At the r2SCAN level, HoIn3 (Pm-3m) shows a single-axis rms displacement u_rms (Ho, 298 K) of 0.087 angstrom and a single-axis rms displacement u_rms (In, 298 K) of 0.100 angstrom.

At the HSE06+SOC level, holes in InSnSe3 (P-1) shows a thermopower at 300 K for a doping level of 1e+18 cm⁻³ of 3 uV/K, a thermopower at 300 K for a doping level of 1e+19 cm⁻³ of 3 uV/K, a thermopower at 300 K for a doping level of 1e+20 cm⁻³ of 2 uV/K and a thermopower at 300 K for a doping level of 1e+21 cm⁻³ of 4 uV/K.